Calculated properties

Compound & Symmetry & Case & Method & Result \\
\hline
lithium lutetium arsenide Li3LuAs2 & P-3m1 & temperature: 300 & r²SCAN & lattice thermal conductivity along the most conductive direction at 300 K (BTE, r2SCAN) 3.93 W/(m·K); r2SCAN BTE phonon thermal conductivity κ$_{ph}$ in the direction of poorest heat conduction at 300 K 3.76 W/(m·K); anisotropy factor κ$_{lat}$(max)/κ$_{lat}$(min) at T = 300 K from the BTE with the r2SCAN meta-GGA 1.05; isotopically pure average lattice thermal conductivity at 300 K (r2SCAN, BTE) 3.91 W/(m·K); mean phonon Γ/ω (r2SCAN, 300 K) 2.4 %; off-diagonal share of the lattice thermal conductivity at 300 K from r2SCAN Boltzmann transport 4 % \\
Mg$_2$OsH$_6$ & R-3 & - & r²SCANh & theoretical electronic band gap 4.61 eV \\